Computed values

- hexagonal GaN, F-on-N substitution paired with a Ga-site vacancy, charge +1, spin 1, about Cs symmetry, nucleus: Ga with 4 N at 1.92 to 1.95 Å, 1.92 Å from the atom with the most spin, mean of 2 alike: r²SCAN on HSE06 geometries (remark: the ground state is unsure; the isotropic part lacks core polarization; in a test radical the isotropic part was over 25% off the all-electron value) isotropic hyperfine parameter a(⁶⁹Ga) -52.7 MHz, ⁶⁹Ga anisotropic hyperfine parameter b (A∥ = a + 2b) -0.40 MHz
- beta-Ga<sub>2</sub>O<sub>3</sub> (space group C2/m, no. 12), Cr-on-Ga substitution, charge +1, spin 1, on the Ga site with 6 O at a mean 2.00 Å, about Cs symmetry, nucleus: Ga with 4 O at 1.83 to 1.89 Å, 3.44 Å from the atom with the most spin, mean of 2 alike: PBEsol on HSE06 geometries (remark: the isotropic part lacks core polarization) isotropic hyperfine parameter a(⁶⁹Ga) 7.40 MHz, ⁶⁹Ga anisotropic hyperfine parameter b (A∥ = a + 2b) 0.68 MHz